beta-Si3N4 (space group P63/m), Ti on Si's site next to interstitial H, net spin 0 μB at charge +1 and 1 μB at charge 0, in a metastable form at charge 0 by HSE06 hybrid DFT (remark: such energies were too low in their lab check) → photon energy of vertical emission on electron capture at charge +1, if radiative 2.19 eV, E_abs for electron photoemission to the conduction band from q = 0 (vertical) 3.79 eV, vertical PL energy, valence band hole captured by the defect at q = 0 1.97 eV, vertical optical ionization energy, hole to the valence band, initial charge state +1 3.57 eV